First-principles data

Cd2 Mg1 Se3(0 1 0) in #44, 12.8 Å thick film | HSE06 | calculated E_g: 2.5 eV
MgCd3S4 in P-4m2 | rev-vdW-DF2 | calculated E_g: 1.4 eV